According to r2SCAN+rVV10, Bi₃Sr₃Ba₂ (P6₃/mcm) has a V/N of 40.8 Å³/atom.
According to r2SCAN+rVV10 shifted to the HSE06 gap, C₁₃H₇CdNO₅ (P1̄) has a principal refractive index at 589 nm (39° from b) of 1.62, a real part of the refractive index at 589 nm with the electric field 38° off the a axis of 1.91 and a refractive index (589 nm, 54° from c) of 2.25.